Computed values

4H-carborundum, F interstitial, polytype 4H, defect charge +1, defect conc. 1E20/cm3, excl. free-carrier scattering
functional: HSE06 (partly with r2SCAN force constants) + T-matrix and Boltzmann transport
remark: the same calculation in r2SCAN missed its lab check on dopants that give free carriers; the defect's scattering is probably a little low; rough, as an atom is too loosely held to be harmonic
lattice thermal conductivity at 300 K (perpendicular to c): 287 W/(m K)
lattice thermal conductivity at 300 K (along c): 226 W/(m K)

wurtzite aluminium nitride, Si substituting for N, q = +1, S = 2/2, n_def = 1×10²⁰ cm⁻³, without phonon–carrier scattering, orientational average
functional: PBEsol (partly with r2SCAN force constants) + T-matrix and Boltzmann transport
remark: the same calculation in r2SCAN missed its lab check on dopants that give free carriers; the defect's scattering is probably a little low; leaves out scattering by the defect's spin or reorientation; from a small supercell, whose images affect the defect strongly; sensitive to a small gap between the defect's levels
lattice thermal conductivity at 300 K (with only the defect's force-constant change): 70.5 W/(m K)

beta-gallium sesquioxide, Cd substituting for Ga, Ga(oct) site, q = -1, N_def = 1×10²⁶ m⁻³, no scattering by free electrons or holes, cell edges a > c > b
functional: r2SCAN + T-matrix and Boltzmann transport
remark: this method missed its lab check on dopants that give free carriers; the defect's scattering is probably a little low
lattice thermal conductivity at 300 K (along a): 11.8 W/(m K)
lattice thermal conductivity at 300 K (along b): 18.8 W/(m K)
lattice thermal conductivity at 300 K (perpendicular to a and b): 15.1 W/(m K)

IGZO (R3m), Ce substituting for In, ordered approximant, net defect charge +1 e, 1×10²⁶ defects/m³, e-ph scattering omitted
functional: r2SCAN + T-matrix and Boltzmann transport
remark: this method missed its lab check on dopants that give free carriers; the defect's scattering is probably a little low; the real, disordered material conducts heat much less well
lattice thermal conductivity at 300 K (perpendicular to c): 25.0 W/(m K)
lattice thermal conductivity at 300 K (along c): 16.3 W/(m K)

bixbyite diindium trioxide, Sc substituting for In, In(C2) site, q = +2, without phonon-carrier scattering, n_def = 1e20 cm⁻³
functional: PBEsol (partly with r2SCAN force constants) + T-matrix and Boltzmann transport
remark: the same calculation in r2SCAN missed its lab check on dopants that give free carriers; the defect's scattering is probably a little low
lattice thermal conductivity at 300 K (free paths limited by boundaries to 20 nm): 3.23 W/(m K)
lattice thermal conductivity at 300 K (free paths limited by boundaries to 100 nm): 5.28 W/(m K)
lattice thermal conductivity at 300 K (free paths limited by boundaries to 1000 nm): 8.88 W/(m K)